bilayer with Mo0.25W0.75Se2 on top of WTe2 by r2SCAN+rVV10 with HSE06 band edges => electron barrier from the lower sheet into the upper -0.00818 eV
P21/c Ag2SiS3(10-1) on P63/mmc MoSe2(0001) by r2SCAN+rVV10 => work of separation 0.228 J/m², shortest distance across 2.83 Å, interface dipole 0.322 eV